DFT results

H-transfer step from adsorbed CH3C(CH2)CH3 to the Mo(110) surface, CH3C(CH2)CH3* → CH3C(CH2)CH2* + H* by harmonic transition-state theory on RPBE//rev-vdW-DF2 -> log10 of the forward rate constant in s⁻¹ (200 °C) 9.0, log10 of the forward rate constant in s⁻¹ (300 °C) 9.7, log10 of the forward rate constant in s⁻¹ (400 °C) 10.2, log10 of the backward rate constant in s⁻¹ (300 °C, per site at unit coverages) 2.6, log10 of the reaction probability per collision from the gas (300 °C) -4.5
H-transfer step from adsorbed IrHF5 to the Ir(111) surface, IrHF5* → IrF5* + H* by harmonic transition-state theory on rev-vdW-DF2 (remark: this method missed its lab check on barriers) -> log10 of the forward rate constant in s⁻¹ (200 °C) 12.9, log10 of the forward rate constant in s⁻¹ (300 °C) 13.1, log10 of the forward rate constant in s⁻¹ (400 °C) 13.1, log10 of the backward rate constant in s⁻¹ (300 °C, per site at unit coverages) 7.3
the reaction CH3CH(CH3)O* → CH3C(CH3)O* + H* on Si-terminated C49-TiSi2(021) (axes a < c < b) by harmonic transition-state theory on rev-vdW-DF2 (remark: this method missed its lab check on barriers) -> log10 of the forward rate constant in s⁻¹ (200 °C) -2.1, log10 of the forward rate constant in s⁻¹ (300 °C) 0.6, log10 of the forward rate constant in s⁻¹ (400 °C) 2.5
Al(C2H5)Cl2* dissociation to AlCl2* + C2H5* on Al3Ti(110)-Al by harmonic transition-state theory on RPBE//rev-vdW-DF2 -> log10 of the forward rate constant in s⁻¹ (200 °C) 7.6, log10 of the forward rate constant in s⁻¹ (300 °C) 8.5, log10 of the forward rate constant in s⁻¹ (400 °C) 9.0, log10 of the backward rate constant in s⁻¹ (300 °C, per site at unit coverages) 9.5, log10 of the reaction probability per collision from the gas (300 °C) -2.0
surface reaction CH3NCH2* + O* ⟶ CH3NCH* + OH* on the Ru(0001) slab by harmonic transition-state theory on RPBE//rev-vdW-DF2 -> log10 of the forward rate constant in s⁻¹ (200 °C, per site at unit coverages) 0.6, log10 of the forward rate constant in s⁻¹ (300 °C, per site at unit coverages) 2.8, log10 of the forward rate constant in s⁻¹ (400 °C, per site at unit coverages) 4.4, log10 of the backward rate constant in s⁻¹ (300 °C, per site at unit coverages) 3.8
surface reaction between Al(CH3)2* and RhCl3* giving Al(CH3)2Cl* and RhCl2* on rhodium (111) by harmonic transition-state theory on r2SCAN+rVV10//rev-vdW-DF2 (remark: the same calculation in rev-vdW-DF2 missed its lab check on barriers; close to its periodic image, so may depend on the cell's size; only an estimate, as no saddle converged; the slab's lower magnetic state isn't used) -> log10 of the forward rate constant in s⁻¹ (200 °C, per site at unit coverages) 11.9, log10 of the forward rate constant in s⁻¹ (300 °C, per site at unit coverages) 11.8, log10 of the forward rate constant in s⁻¹ (400 °C, per site at unit coverages) 11.8, log10 of the backward rate constant in s⁻¹ (300 °C, per site at unit coverages) 11.4
reaction Al(iPr-amd)Cl* → AlCl* + iPr-amd* on Al-terminated θ-CuAl2(001), iPr-amd: N,N'-diisopropylacetamidinate by harmonic transition-state theory on rev-vdW-DF2 (remark: this method missed its lab check on barriers) -> log10 of the forward rate constant in s⁻¹ (200 °C) 4.5, log10 of the forward rate constant in s⁻¹ (300 °C) 6.1, log10 of the forward rate constant in s⁻¹ (400 °C) 7.3, log10 of the backward rate constant in s⁻¹ (300 °C, per site at unit coverages) 7.5
the reaction ring-C6* → chain-C6* on Al/Sc-terminated Al3Sc(111), chain-C6: a chain of bare carbon atoms, ring-C6: a ring of bare carbon atoms by harmonic transition-state theory on r2SCAN+rVV10//rev-vdW-DF2 (remark: the same calculation in rev-vdW-DF2 missed its lab check on barriers) -> log10 of the forward rate constant in s⁻¹ (200 °C) -0.9, log10 of the forward rate constant in s⁻¹ (300 °C) 1.8, log10 of the forward rate constant in s⁻¹ (400 °C) 3.6, log10 of the backward rate constant in s⁻¹ (300 °C) 6.1